Computed values

[HISS] Pb₃SnS₄ (space group P4/mmm): volume = 25.9 Å³ per atom